Simulation summary

- tetragonal Fe4Pt4Ni (space group I4/mmm): DFT (PBEsol) volume 13.1 Å³/atom
- orthorhombic Cs3SbO4 (space group Imm2): DFT (r2SCAN) formation energy -1.72 eV/atom